Computed values

DFT-r2SCAN predicts that Ga_Ru^0 (14-fold site) in Zr3Ru4Ga (space group #166) (32-atom cell) has a DOS within ~0.4 eV of EF of 0.328 states/eV per atom. r²SCAN+SOC gives Br_S (site 1 of 2) in Sc4SeS3 (space group #65) (1 in 12) (remark: doubtful: it includes the strain energy of another functional's geometry) an energy of substitution of 2.96 eV.